Computed values

Formula  Space group  Functional  Remark  Result
hexagonal Co$_{4}$Cu$_{3}$Ag  P$\bar{6}$m2  PET-OMat-S (machine-learned potential)  -  elastic constant C44 43.73 GPa; highest zone-centre vibration of the computed cell 278.9 cm⁻¹; energy of mixing from CoAg and CoCu in the P-6m2 structure 25.82 meV/atom
Li4Ag2InBi  R3m  MACE-MPA-0 (machine-learned potential)  -  elastic constant C44 11.87 GPa
rhombohedral Ba$_{5}$Al$_{9}$  R$\bar{3}$m  PET-MAD-S 1.6 (machine-learned potential)  -  elastic constant C44 30.30 GPa; highest zone-centre vibration of the computed cell 310.6 cm⁻¹
rhombohedral Cs$_{6}$OBr$_{3}$Cl  R$\bar{3}$c  SevenNet-0 (machine-learned potential)  -  elastic constant C44 4.74 GPa; highest zone-centre vibration of the computed cell 183.5 cm⁻¹; energy of mixing from Cs6OCl4 and Cs6OBr4 in the R-3c structure -6.691 meV/atom; Poisson's ratio (Hill average) 0.299; longitudinal speed of sound in a polycrystal 2.181 km/s; transverse speed of sound in a polycrystal 1.167 km/s
In3Al2NAs4  R3m  GGA-PBEsol  doubtful  elastic constant C44 25.61 GPa; Poisson's ratio (Hill average) 0.304; Vickers hardness (empirical estimate) 4.683 GPa; longitudinal speed of sound in a polycrystal 4.665 km/s; transverse speed of sound in a polycrystal 2.474 km/s; elastic Debye temperature 288.1 K
HgZnSe2  P3m1  PET-OMAD-S (machine-learned potential)  -  elastic constant C44 17.67 GPa; Poisson's ratio (Hill average) 0.345; longitudinal speed of sound in a polycrystal 3.410 km/s; transverse speed of sound in a polycrystal 1.661 km/s; elastic Debye temperature 188.9 K
tetragonal TaMo$_{3}$Ge$_{4}$Si$_{4}$  I4mm  MACE-MPA-0 (machine-learned potential)  -  elastic constant C44 123.0 GPa; highest zone-centre vibration of the computed cell 316.7 cm⁻¹; energy of mixing from TaGeSi and MoGeSi in the I4mm structure -0.861 meV/atom
YSc2AlO6  R3  r2SCAN+rVV10  -  elastic constant C44 87.31 GPa; highest zone-centre vibration of the computed cell 669.9 cm⁻¹; energy of mixing from YAl3O6 and YSc3O6 in the R3 structure 52.25 meV/atom; Poisson's ratio (Hill average) 0.308; longitudinal speed of sound in a polycrystal 8.314 km/s; transverse speed of sound in a polycrystal 4.383 km/s
Ga2AlBi3  I-4m2  GGA-PBEsol  -  elastic constant C44 27.05 GPa
rhombohedral Li$_{3}$InGa  R3m  PET-OMat-S (machine-learned potential)  -  elastic constant C44 23.42 GPa
trigonal HgZn$_{5}$S$_{3}$Se$_{3}$  P3m1  MACE-MPA-0+D3(BJ) (machine-learned potential)  -  elastic constant C44 21.14 GPa
tetragonal BaPbMoWO$_{8}$  I$\bar{4}$  PET-OMAD-S (machine-learned potential)  -  elastic constant C44 23.31 GPa; highest zone-centre vibration of the computed cell 902.8 cm⁻¹; energy of mixing from Pb2MoWO8 and Ba2MoWO8 in the I-4 structure 5.963 meV/atom; Poisson's ratio (Hill average) 0.351; longitudinal speed of sound in a polycrystal 3.743 km/s; transverse speed of sound in a polycrystal 1.791 km/s
rhombohedral Hf$_{5}$C$_{2}$N$_{3}$  R$\bar{3}$m  PET-OMAD-S (machine-learned potential)  -  elastic constant C44 192.9 GPa; Poisson's ratio (Hill average) 0.227; longitudinal speed of sound in a polycrystal 5.891 km/s; transverse speed of sound in a polycrystal 3.503 km/s; elastic Debye temperature 508.3 K
hexagonal ordered Ta$_{0.5}$Nb$_{0.5}$N  P$\bar{6}$m2  PET-OMat-S (machine-learned potential)  -  elastic constant C44 194.0 GPa
rhombohedral PI$_{3}$  R$\bar{3}$  r2SCAN+D3(BJ)  -  elastic constant C44 4.82 GPa; Poisson's ratio (Hill average) 0.215
trigonal Hf$_{2}$TiC$_{3}$  P$\bar{3}$m1  PET-MAD-S 1.6 (machine-learned potential)  -  elastic constant C44 185.1 GPa; Poisson's ratio (Hill average) 0.185; longitudinal speed of sound in a polycrystal 6.642 km/s; transverse speed of sound in a polycrystal 4.128 km/s; elastic Debye temperature 595.9 K
tetragonal ThGeTe  I4/mmm  GGA-PBEsol  -  elastic constant C44 53.78 GPa; Poisson's ratio (Hill average) 0.264
trigonal AuInTe$_{2}$  P3m1  PET-OMat-S (machine-learned potential)  -  elastic constant C44 4.54 GPa
rhombohedral TlBiSeTe  R3m  PET-MAD-S 1.6 (machine-learned potential)  -  elastic constant C44 22.46 GPa
trigonal AgCuAl$_{3}$  P3m1  PET-MAD-S 1.6 (machine-learned potential)  -  elastic constant C44 32.58 GPa
CdHg3Zn4Se8  R3m  Stillinger-Weber (force field)  -  elastic constant C44 19.22 GPa; highest zone-centre vibration of the computed cell 317.2 cm⁻¹; energy of mixing from CdZnSe2 and HgZnSe2 in the R3m structure 0.106 meV/atom; Poisson's ratio (Hill average) 0.320; longitudinal speed of sound in a polycrystal 3.724 km/s; transverse speed of sound in a polycrystal 1.916 km/s
GaAlPSb  P3m1  PET-OMAD-S (machine-learned potential)  -  elastic constant C44 25.63 GPa; Poisson's ratio (Hill average) 0.290; Vickers hardness (empirical estimate) 4.417 GPa; longitudinal speed of sound in a polycrystal 4.829 km/s; transverse speed of sound in a polycrystal 2.625 km/s; elastic Debye temperature 300.6 K
trigonal SnGe$_{2}$SSe$_{2}$  P3m1  PET-OMAD-S (machine-learned potential)  -  elastic constant C44 37.90 GPa; Poisson's ratio (Hill average) 0.266; longitudinal speed of sound in a polycrystal 3.786 km/s; transverse speed of sound in a polycrystal 2.136 km/s; elastic Debye temperature 250.5 K
tetragonal Pb$_{3}$SnSeTe$_{3}$  P4/mmm  SevenNet-0 (machine-learned potential)  -  elastic constant C44 11.81 GPa; Poisson's ratio (Hill average) 0.276; longitudinal speed of sound in a polycrystal 3.018 km/s; transverse speed of sound in a polycrystal 1.678 km/s; elastic Debye temperature 172.5 K
trigonal InGa$_{3}$Al$_{2}$Sb$_{6}$  P3m1  PET-OMat-S (machine-learned potential)  -  elastic constant C44 21.07 GPa; Poisson's ratio (Hill average) 0.258; Vickers hardness (empirical estimate) 3.691 GPa
Cd3MgZn2S4Se2  P3m1  SevenNet-0 (machine-learned potential)  -  elastic constant C44 13.29 GPa; highest zone-centre vibration of the computed cell 292.6 cm⁻¹; energy of mixing from Cd3Zn3S4Se2 and Cd3Mg3S4Se2 in the P3m1 structure 12.43 meV/atom
tetragonal Hf$_{2}$GeSiO$_{8}$  I$\bar{4}$  GGA-PBE  -  elastic constant C44 72.08 GPa; Poisson's ratio (Hill average) 0.315; longitudinal speed of sound in a polycrystal 6.612 km/s; transverse speed of sound in a polycrystal 3.439 km/s; elastic Debye temperature 526.4 K
trigonal TaWS$_{3}$Te  P3m1  optB88-vdW  -  elastic constant C44 10.75 GPa
tetragonal TiCuAl$_{4}$  I4/mmm  GGA-PBEsol  -  elastic constant C44 57.54 GPa
tetragonal ordered InAs$_{0.8}$Sb$_{0.2}$  I$\bar{4}$m2  GGA-PBEsol  doubtful  elastic constant C44 31.59 GPa; Poisson's ratio (Hill average) 0.303; Vickers hardness (empirical estimate) 3.600 GPa; longitudinal speed of sound in a polycrystal 3.878 km/s; transverse speed of sound in a polycrystal 2.062 km/s; elastic Debye temperature 222.1 K
TaVN2  P-6m2  MACE-MPA-0 (machine-learned potential)  -  elastic constant C44 57.01 GPa; Poisson's ratio (Hill average) 0.320; longitudinal speed of sound in a polycrystal 6.038 km/s; transverse speed of sound in a polycrystal 3.109 km/s; elastic Debye temperature 482.1 K
rhombohedral MgZnGe$_{2}$O$_{6}$  R3  SevenNet-0 (machine-learned potential)  -  elastic constant C44 43.11 GPa; Poisson's ratio (Hill average) 0.323; longitudinal speed of sound in a polycrystal 6.843 km/s; transverse speed of sound in a polycrystal 3.501 km/s; elastic Debye temperature 538.0 K